Calculated properties

Calculations on ScTaAl₄ intermetallic (F4̄3m) with DFT-PBEsol yield a density of states within about 0.4 eV of the Fermi level of 0.318 states/eV per atom.
Calculations on Bi substituting for Pt (site 5 of 5) in Pt5Se9Te (P1) (1 in 10) with rVV10 yield a density of states within about 0.4 eV of the Fermi level of 0.303 states/eV per atom.
With DFT-HSE06, we obtain for a neutral Cu antisite on the Zn site (Cu_Zn) in AuCu₂Zn intermetallic (P4/mmm) (32-atom supercell) a density of states within about 0.4 eV of the Fermi level of 0.238 states/eV per atom.
Calculations on ZrCuGa intermetallic (F4̄3m) with DFT-HSE06 yield a density of states within about 0.4 eV of the Fermi level of 0.171 states/eV per atom.
With HISS, we obtain for the neutral Y self-interstitial (Yᵢ) in yttrium aluminum sulfide Y₄AlS₃ (Cmmm) (32-atom supercell) a density of states within about 0.4 eV of the Fermi level of 0.319 states/eV per atom.
Calculations on Sn6GeSi5 (Pm) with DFT-PBEsol yield a density of states within about 0.4 eV of the Fermi level of 0.096 states/eV per atom.
Calculations on the magnesium scandium titanium sulfide Mg₂ScTi₃S₈ (R3̄m) with r2SCAN+SOC (remark: doubtful: the average over energy may be far from the value at the Fermi level itself, and can even change the other way) yield a density of states within about 0.4 eV of the Fermi level of 0.658 states/eV per atom.
With HSE03+SOC, we obtain for Ta₅Al₃ intermetallic (Fmmm) a density of states within about 0.4 eV of the Fermi level of 0.429 states/eV per atom.
Calculations on a neutral Ta vacancy in Ba3Ta2TiO9 (P-3m1) (45-atom cell) with DFT-r2SCAN yield a density of states within about 0.4 eV of the Fermi level of 0.150 states/eV per atom.
Calculations on Nb2MnIr3 (P2/m) with DFT-HSE06 yield a density of states within about 0.4 eV of the Fermi level of 0.415 states/eV per atom, a spin polarisation near the Fermi level of -37.52 % and a largest spin moment on one atom of 3.939 μB.
With DFT-PBEsol, we obtain for Co substituting for Fe in Fe2TlS2 (I4/mmm) (1 in 10) a density of states within about 0.4 eV of the Fermi level of 0.535 states/eV per atom.
With DFT (LDA), we obtain for substitutional Au on the Ir site (Au_Ir) (next to 10 Ir and 2 Ti) in TiIr₇ intermetallic (Fm3̄m) (substituted fraction x = 1/28) a density of states within about 0.4 eV of the Fermi level of 0.769 states/eV per atom.
With r2SCAN-L, we obtain for Se substituting for B in NbB2 (P-3m1) (1 in 36) a density of states within about 0.4 eV of the Fermi level of 0.400 states/eV per atom.
Calculations on Ca3LaZn8 (P3) with DFT-HSE06 yield a density of states within about 0.4 eV of the Fermi level of 0.395 states/eV per atom.
With DFT-HSE06, we obtain for a neutral C interstitial defect (Cᵢ) in Ta₆Mo₅Co intermetallic (Immm) (24-atom supercell) a density of states within about 0.4 eV of the Fermi level of 0.418 states/eV per atom.
With DFT-PBEsol, we obtain for FePtCo₂Mn₈ intermetallic (Pm) (remark: doubtful) a density of states within about 0.4 eV of the Fermi level of 1.185 states/eV per atom, a spin polarisation near the Fermi level of 8.23 %, a largest spin moment on one atom of 1.936 μB and an energy of mixing from FeCoMn4 and PtCoMn4 in the P21/m structure of 11.61 meV/atom.
Calculations on substitutional Cl on the S site (Cl_S) in Mo₄GaTe₄S₄ (I4̄m2) (substituted fraction x = 1/8) with DFT-HSE06 yield a density of states within about 0.4 eV of the Fermi level of 0.033 states/eV per atom, a spin polarisation near the Fermi level of -30.66 %, a net spin moment of the cell of 1 μB and a largest spin moment on one atom of 0.210 μB.
Calculations on the barium indium oxide BaInO₃ (Pm3̄m) with DFT-HSE06 yield a density of states within about 0.4 eV of the Fermi level of 0.566 states/eV per atom.
With SG4, we obtain for a neutral S antisite on the Zr site (S_Zr) in hafnium zirconium niobium sulfide Hf₂Zr₂NbS₁₀ (P3̄m1) (45-atom supercell) a density of states within about 0.4 eV of the Fermi level of 0.216 states/eV per atom.
Calculations on Zr4CuC2 (Cmcm) with MS1 yield a density of states within about 0.4 eV of the Fermi level of 0.597 states/eV per atom.
With DFT-PBEsol, we obtain for a neutral Ir antisite on the Mn site (Ir_Mn) in HfMnIr₂ intermetallic (Pmmm) (32-atom supercell) a density of states within about 0.4 eV of the Fermi level of 0.540 states/eV per atom, a spin polarisation near the Fermi level of -1.26 %, a net spin moment of the cell of 3.448 μB and a largest spin moment on one atom of 3.317 μB.
With r2SCAN+D3(BJ), we obtain for substitutional Li on the Mg site (Li_Mg) in Sr₂MgZn intermetallic (Fm3̄m) (substituted fraction x = 1/8) a density of states within about 0.4 eV of the Fermi level of 0.775 states/eV per atom.
With DFT-HSE06, we obtain for TiNb₃ intermetallic (Fm3̄m) a density of states within about 0.4 eV of the Fermi level of 1.381 states/eV per atom.
Calculations on Br incorporated on the As sublattice (6-fold site) in WAs2 (tungsten diarsenide) (C2/m) (with 4.17% bromine) with r2SCAN+SOC yield a density of states within about 0.4 eV of the Fermi level of 0.424 states/eV per atom.